NaWO3 [Pm-3m] by DFT (r2SCAN) → formation energy from the elements -2.28 eV/atom